Computed values

| Formula | Space group | System | Theory | Result |
|---|---|---|---|---|
| SrRu2O6 | P-31m | bands: r2scan, kelvin: 600 | r2SCAN+DMFT on the frontier bands at 600 K, paramagnetic | paramagnet's lasting local moment along one axis by DMFT on the frontier bands 2.9 μB |
| orthorhombic Ac2N3Pt | Immm, #71 | - | r2SCAN+rVV10 | formation energy -1.0 eV per atom |